LC-ωPBE-D3(BJ)/SMD//B3LYP-D4 with no outer waters predicts that the aqueous conversion of [Cu(C3H6NO2)(H2O)4]⁺ (octahedral, doublet, ligand bound by 1 amine N and 1 carboxyl O) to [Cu(C3H6NO2)(H2O)3]⁺ (square pyramidal, doublet, ligand bound by 1 amine N and 1 carboxyl O) (balanced by liquid water; ligand, in any protonation state: β-alaninate) (remark: not checked against measurements) has a standard Gibbs energy change at 25 °C of -5.3 kJ/mol.
ωB97M-V/SMD//B3LYP-D4 with no outer waters predicts that the aqueous conversion of [Hg(C2H8N2)(H2O)3]²⁺ (distorted square pyramidal, singlet, ligand bound by 2 amine N) to [Hg(C2H9N2)(OH)(H2O)]²⁺ (T-shaped, singlet, ligand bound by 1 amine N, protonated at amine N) (balanced by liquid water; ligand, in any protonation state: ethylenediamine) (remark: not checked against measurements) has a standard Gibbs energy change at 25 °C of -8.5 kJ/mol.
r²SCAN-D4/SMD//B3LYP-D4 with no outer waters gives the aqueous conversion of [In(N2H5)(OH)(H2O)4]³⁺ (octahedral, singlet, ligand bound by 1 amine N, protonated at amine N) to [In(N2H4)(H2O)5]³⁺ (octahedral, singlet, ligand bound by 1 amine N) (balanced by liquid water; ligand, in any protonation state: hydrazine) (remark: not checked against measurements) a standard Gibbs energy change at 25 °C of -6.2 kJ/mol.
ωB97M-V/SMD//B3LYP-D4 with no outer waters predicts that the aqueous conversion of [Ta(C7H5O2)(OH)4(H2O)] (distorted octahedral, singlet, ligand bound by 1 carboxyl O) to [Ta(C7H5O2)(OH)4] (octahedral, singlet, ligand bound by 2 carboxyl O) (balanced by liquid water; ligand, in any protonation state: benzoate) (remark: not checked against measurements) has a standard Gibbs energy change at 25 °C of 7.0 kJ/mol.
PBE0-D3(BJ)/SMD//B3LYP-D4 with no outer waters gives the aqueous conversion of [WO(O2)2(OH)2]²⁻ (distorted pentagonal bipyramidal, singlet, ligand bound by 4 O) to [WO2(O2)2]²⁻ (pentagonal pyramidal, singlet, ligand bound by 4 O) (balanced by liquid water; ligand, in any protonation state: peroxide) (remark: not checked against measurements) a standard Gibbs energy change at 25 °C of -14.8 kJ/mol.
ωB97M-V/SMD//B3LYP-D4 with no outer waters predicts that the aqueous conversion of [RuF(OH)4(H2O)]⁻ (octahedral, triplet) to [RuF(OH)4]⁻ (trigonal bipyramidal, singlet) (liquid water as the balancing species) (remark: not checked against measurements) has a standard Gibbs energy change at 25 °C of 14.7 kJ/mol.
ωB97M-V/SMD//B3LYP-D4 with 12 explicit outer waters and a learned potential's vibrations gives the aqueous conversion of [In(C3H4N2)2(H2O)4]³⁺ (octahedral, singlet, ligand bound by 2 ring N, protonated at ring N ×2) to [In(C3H4N2)2(H2O)5]³⁺ (capped trigonal prismatic, singlet, ligand bound by 2 ring N, protonated at ring N ×2) (balanced by liquid water; ligand, in any protonation state: pyrazole) (remark: not checked against measurements; unsure by about 10 kJ/mol) a standard Gibbs energy change at 25 °C of 17.0 kJ/mol.
PBE0-D3(BJ)/SMD//B3LYP-D4 with no outer waters predicts that the aqueous conversion of [Co(NH3)3(OH)]⁺ (tetrahedral, quartet) to [Co(NH3)3(OH)(H2O)]⁺ (square pyramidal, doublet) (liquid water as the balancing species) (remark: not checked against measurements) has a standard Gibbs energy change at 25 °C of 73.9 kJ/mol.
r²SCAN-D4/SMD//B3LYP-D4 with no outer waters predicts that the aqueous conversion of [Cd(C2H2N3)(H2O)5]⁺ (octahedral, singlet, ligand bound by 1 ring N) to [Cd(C2H2N3)(H2O)4]⁺ (trigonal bipyramidal, singlet, ligand bound by 1 ring N) (balanced by liquid water; ligand, in any protonation state: 1,2,4-triazole) (remark: not checked against measurements) has a standard Gibbs energy change at 25 °C of 6.1 kJ/mol.
r²SCAN-D4/SMD//B3LYP-D4 with no outer waters gives the aqueous conversion of [CrO2(O2)(OH)]⁻ (roughly trigonal bipyramidal, singlet, ligand bound by 2 O) to [CrO3(HO2)]⁻ (tetrahedral, singlet, ligand bound by 1 O, protonated at O) (balanced by liquid water; ligand, in any protonation state: peroxide) (remark: not checked against measurements) a standard Gibbs energy change at 25 °C of 11.5 kJ/mol.
ωB97M-V/SMD//B3LYP-D4 with 12 explicit outer waters and a learned potential's vibrations predicts that the aqueous conversion of [Y(NH3)(OH)(H2O)6]²⁺ (dodecahedral, singlet) to [Y(NH3)(OH)(H2O)5]²⁺ (capped trigonal prismatic, singlet) (balanced by liquid water) (remark: not checked against measurements; unsure by about 10 kJ/mol) has a standard Gibbs energy change at 25 °C of 19.0 kJ/mol.
PBE0-D3(BJ)/SMD//B3LYP-D4 with no outer waters gives the aqueous conversion of [Bi(HO2)2(H2O)4]⁺ (roughly octahedral, singlet, ligand bound by 2 O, protonated at O ×2) to [Bi(HO2)2(H2O)5]⁺ (pentagonal bipyramidal, singlet, ligand bound by 2 O, protonated at O ×2) (balanced by liquid water; ligand, in any protonation state: peroxide) (remark: not checked against measurements) a standard Gibbs energy change at 25 °C of 13.9 kJ/mol.
PBE0-D3(BJ)/SMD//B3LYP-D4 with no outer waters predicts that the aqueous conversion of [Zr(C3H2O4)(OH)3(H2O)]⁻ (distorted octahedral, singlet, ligand bound by 2 carboxyl O) to [Zr(C3H2O4)(OH)3]⁻ (trigonal bipyramidal, singlet, ligand bound by 2 carboxyl O) (balanced by liquid water; ligand, in any protonation state: malonate) (remark: not checked against measurements) has a standard Gibbs energy change at 25 °C of 8.8 kJ/mol.
ωB97M-V/SMD//B3LYP-D4 with no outer waters predicts that the aqueous conversion of [Sn(HO2)(OH)4(H2O)]⁻ (octahedral, singlet, ligand bound by 1 O, protonated at O) to [Sn(HO2)(OH)4]⁻ (trigonal bipyramidal, singlet, ligand bound by 1 O, protonated at O) (balanced by liquid water; ligand, in any protonation state: peroxide) (remark: not checked against measurements) has a standard Gibbs energy change at 25 °C of -1.5 kJ/mol.
PBE0-D3(BJ)/SMD//B3LYP-D4 with no outer waters gives the aqueous conversion of [TaO(C3H7NO2)(OH)3(H2O)] (distorted octahedral, singlet, ligand bound by 1 carboxyl O, protonated at amine N) to [TaO(C3H6NO2)(OH)2] (square pyramidal, singlet, ligand bound by 1 amine N and 1 carboxyl O) (balanced by liquid water; ligand, in any protonation state: L-alaninate) (remark: not checked against measurements) a standard Gibbs energy change at 25 °C of -4.7 kJ/mol.
ωB97M-V/SMD//B3LYP-D4 with 12 explicit outer waters and a learned potential's vibrations gives the aqueous conversion of [MoOCl(OH)3(H2O)]⁻ (octahedral, doublet) to [MoOCl(OH)3]⁻ (square pyramidal, doublet) (balanced by liquid water) (remark: not checked against measurements; unsure by about 10 kJ/mol) a standard Gibbs energy change at 25 °C of 10.0 kJ/mol.
r²SCAN-D4/SMD//B3LYP-D4 with no outer waters gives the aqueous conversion of [V(OH)2(H2O)4]⁺ (octahedral, triplet) to [V(OH)2(H2O)3]⁺ (trigonal bipyramidal, triplet) (balanced by liquid water) (remark: not checked against measurements) a standard Gibbs energy change at 25 °C of 5.0 kJ/mol.
r²SCAN-D4/SMD//B3LYP-D4 with no outer waters gives the aqueous conversion of [Cu(C6H5O)(H2O)5]⁺ (octahedral, doublet, ligand bound by 1 phenolic O) to [Cu(C6H5O)(H2O)4]⁺ (square pyramidal, doublet, ligand bound by 1 phenolic O) (balanced by liquid water; ligand, in any protonation state: phenolate) (remark: not checked against measurements) a standard Gibbs energy change at 25 °C of -0.3 kJ/mol.
ωB97M-V/SMD//B3LYP-D4 with 12 explicit outer waters and a learned potential's vibrations predicts that the aqueous conversion of [Cd(OH)3(H2O)2]⁻ (trigonal bipyramidal, singlet) to [Cd(OH)3(H2O)]⁻ (tetrahedral, singlet) (liquid water as the balancing species) (remark: not checked against measurements; unsure by about 10 kJ/mol) has a standard Gibbs energy change at 25 °C of 9.0 kJ/mol.
ωB97M-V/SMD//B3LYP-D4 with no outer waters predicts that the aqueous conversion of [Sn(C2H4NO2)(OH)3(H2O)] (distorted octahedral, singlet, ligand bound by 1 amine N and 1 carboxyl O) to [Sn(C2H4NO2)(OH)3] (trigonal bipyramidal, singlet, ligand bound by 1 amine N and 1 carboxyl O) (balanced by liquid water; ligand, in any protonation state: glycinate) (remark: not checked against measurements) has a standard Gibbs energy change at 25 °C of 20.2 kJ/mol.
ωB97M-V/SMD//B3LYP-D4 with no outer waters predicts that the aqueous conversion of [Ca(HO2)(H2O)6]⁺ (distorted dodecahedral, singlet, ligand bound by 1 O and 1 OH, protonated at coordinated O) to [Ca(HO2)(H2O)7]⁺ (square antiprismatic, singlet, ligand bound by 1 OH, protonated at coordinated O) (balanced by liquid water; ligand, in any protonation state: peroxide) (remark: not checked against measurements) has a standard Gibbs energy change at 25 °C of 10.3 kJ/mol.
LC-ωPBE-D3(BJ)/SMD//B3LYP-D4 with no outer waters predicts that the aqueous conversion of [Sr(H2O)9]²⁺ (tricapped trigonal prismatic, singlet) to [Sr(H2O)7]²⁺ (capped trigonal prismatic, singlet) (balanced by liquid water) (remark: not checked against measurements) has a standard Gibbs energy change at 25 °C of -8.9 kJ/mol.
ωB97M-V/SMD//B3LYP-D4 with no outer waters gives the aqueous conversion of [Bi(H2PO4)(H2O)7]²⁺ (square antiprismatic, singlet, ligand bound by 1 phosphoryl O, protonated at phosphoryl O ×2) to [Bi(H2PO4)(H2O)5]²⁺ (pentagonal pyramidal, singlet, ligand bound by 1 phosphoryl O, protonated at phosphoryl O ×2) (balanced by liquid water; ligand, in any protonation state: phosphate) (remark: not checked against measurements) a standard Gibbs energy change at 25 °C of 3.1 kJ/mol.
ωB97M-V/SMD//B3LYP-D4 with no outer waters gives the aqueous conversion of [Co(C3H2O4)(H2O)4] (octahedral, quartet, ligand bound by 2 carboxyl O) to [Co(C3H2O4)(H2O)3] (trigonal bipyramidal, quartet, ligand bound by 2 carboxyl O) (balanced by liquid water; ligand, in any protonation state: malonate) (remark: not checked against measurements) a standard Gibbs energy change at 25 °C of 9.9 kJ/mol.
PBE0-D3(BJ)/SMD//B3LYP-D4 with no outer waters predicts that the aqueous conversion of [Sb(C2O4)(OH)2]⁻ (seesaw, singlet, ligand bound by 2 carboxyl O) to [Sb(C2O4)(OH)2(H2O)]⁻ (square pyramidal, singlet, ligand bound by 2 carboxyl O) (balanced by liquid water; ligand, in any protonation state: oxalate) (remark: not checked against measurements) has a standard Gibbs energy change at 25 °C of 15.8 kJ/mol.
ωB97M-V/SMD//B3LYP-D4 with no outer waters gives the aqueous conversion of [Hf(OH)2(H2O)6]²⁺ (dodecahedral, singlet) to [Hf(OH)2(H2O)5]²⁺ (pentagonal bipyramidal, singlet) (liquid water as the balancing species) (remark: not checked against measurements) a standard Gibbs energy change at 25 °C of -10.1 kJ/mol.
ωB97M-V/SMD//B3LYP-D4 with no outer waters gives the aqueous conversion of [Ga(C6H5O7)(OH)(H2O)2]⁻ (octahedral, singlet, ligand bound by 1 alcohol O and 2 carboxyl O, protonated at carboxyl O) to [Ga(C6H6O7)(OH)2]⁻ (tetrahedral, singlet, ligand bound by 1 alcohol O and 1 carboxyl O, protonated at carboxyl O ×2) (balanced by liquid water; ligand, in any protonation state: citrate) (remark: not checked against measurements) a standard Gibbs energy change at 25 °C of 9.6 kJ/mol.
LC-ωPBE-D3(BJ)/SMD//B3LYP-D4 with no outer waters gives the aqueous conversion of [Mn(C2H3N3)(H2O)5]²⁺ (octahedral, sextet, ligand bound by 1 ring N, protonated at ring N) to [Mn(C2H3N3)(H2O)6]²⁺ (pentagonal bipyramidal, sextet, ligand bound by 1 ring N, protonated at ring N) (balanced by liquid water; ligand, in any protonation state: 1,2,4-triazole) (remark: not checked against measurements) a standard Gibbs energy change at 25 °C of 28.9 kJ/mol.
r²SCAN-D4/SMD//B3LYP-D4 with no outer waters gives the aqueous conversion of [Mn(OH)3(H2O)]⁻ (distorted tetrahedral, sextet) to [Mn(OH)3]⁻ (trigonal planar, sextet) (liquid water as the balancing species) (remark: not checked against measurements) a standard Gibbs energy change at 25 °C of 11.0 kJ/mol.
ωB97M-V/SMD//B3LYP-D4 with no outer waters predicts that the aqueous conversion of [Cu(NO2)(H2O)5]⁺ (octahedral, doublet, ligand bound by 1 N) to [Cu(NO2)(H2O)3]⁺ (square planar, doublet, ligand bound by 1 N) (balanced by liquid water; ligand, in any protonation state: nitrite) (remark: not checked against measurements) has a standard Gibbs energy change at 25 °C of 16.7 kJ/mol.
r²SCAN-D4/SMD//B3LYP-D4 with no outer waters gives the aqueous conversion of [WOF3(H2O)2] (distorted octahedral, doublet) to [WOF3(H2O)] (square pyramidal, doublet) (liquid water as the balancing species) (remark: not checked against measurements) a standard Gibbs energy change at 25 °C of 18.8 kJ/mol.
ωB97M-V/SMD//B3LYP-D4 with 12 explicit outer waters and a learned potential's vibrations predicts that the aqueous conversion of [Cd(H2O)7]²⁺ (capped trigonal prismatic, singlet) to [Cd(H2O)6]²⁺ (octahedral, singlet) (liquid water as the balancing species) (remark: not checked against measurements; unsure by about 10 kJ/mol) has a standard Gibbs energy change at 25 °C of 0.0 kJ/mol.